First-principles data

Within r²SCAN-D4//ωB97X-D3(BJ), gaseous GaMe2(OAc) (name: (acetato)dimethylgallium) (remark: not checked against measurements; the ion is at best metastable) is found to have an adiabatic electron affinity including structural rearrangement of the anion of -0.07 eV and an anion VDE (rearranged anion structure) of 1.81 eV. Within PBE0-D3(BJ), gaseous Co(CO)2(NO)(NCMe) (NCMe: acetonitrile) is found to have a permanent dipole moment of 7.27 D, a HOMO energy, E_HOMO of -5.78 eV, a theoretical frontier orbital energy gap of 4.69 eV, a vibrational zero-point energy of 185.8 kJ/mol, a S° at T = 298 K of 466 J/(mol K) and a wavenumber of the strongest IR-active mode in the harmonic approximation of 2097 cm^-1. the perovskite phase of SrTiO3 ((001) film clamped to the lattice of SrNbO3, space group Ima2, pseudocubic axes a ≤ b) was studied in PBEsol on r²SCAN+rVV10 geometries (remark: not checked against measurements), where its average BEC of O along a equals -2.78 e, its bb component of the Born effective charge tensor averaged over O sites equals -2.78 e and its Born effective charge along c averaged over all O ions equals -3.14 e. an isolated system of one neutral silicon atom and one neutral argon atom (lowest-lying state found, classical elastic scattering, repulsive part of the interaction, vs. relative kinetic energy) was studied in scalar-relativistic r²SCAN (remark: not checked against measurements), where its diffusion cross-section Q⁽¹⁾ at E = 100 eV equals 3.35 Å², its diffusion cross-section Q⁽¹⁾ at E = 300 eV equals 1.77 Å², its diffusion cross-section Q⁽¹⁾ at E = 1000 eV equals 0.766 Å² and its diffusion cross-section Q⁽¹⁾ at E = 3000 eV equals 0.323 Å². Within ωB97X-D3(BJ), the gas-phase reaction Si(CH3)2(N(CH3)2)2 + C6H5OH → Si(CH3)2(OC6H5)(N(CH3)2) + HN(CH3)2 (second reactant: a molecular model of a phenolic hydroxyl; surface modeled: an oxidised carbon mask, or a resist) is found to have a S(products) − S(reactants) at 298 K and 1 bar of -4.9 J/(mol K) and a change in zero-point energy on reaction of 2.5 kJ/mol. Within RPBE//r²SCAN+rVV10, the removal of one surface atom as Ru(g) on S-adsorbed RuAl(110) (θ = 16.0 S/nm², initially adsorbate-free surface) (simulation cell with a 1.00 nm² cross-section parallel to the surface) (remark: not checked against measurements; a rebuilt layer, which a real surface needn't reach; an upper bound; its electronic state is in doubt; r2SCAN+rVV10's magnetism here may be an artefact) is found to have an energy required for removal at the least strongly held site found, any ligands being taken from the surface of 6.50 eV. Within transition-state theory on optB88-vdW//r²SCAN+rVV10, H2 adsorbed on amorphous Al2O3 with 7.2 OH per nm², carrying the product of MoF6 → MoF5* + F* (with one of the surface's O pulled off it and onto the Mo in the product's settled form, so that the unit has no bond to the surface) (10 Pa gas pressure, 1.11 nm² cell) (remark: not checked against measurements; one patch of a glass that a learned potential made; the precursor's own reaction is doubtful; the slab has a lower form) is found to have a log10 θeq of the intact molecule at 250 °C, neglecting reactions of -8.2. Within HSE06 on r²SCAN geometries, a Zn atom (bonded to 5 O at 1.94 to 2.49 Å) in reduced-density amorphous InGaZnO4 (ρ = 5.53 g cm⁻³) (quenched, defect-free, sample ID 6) (remark: such values missed their lab check; a learned potential made the glass) is found to have a zinc-67 quadrupolar coupling C_Q of -18.3 MHz.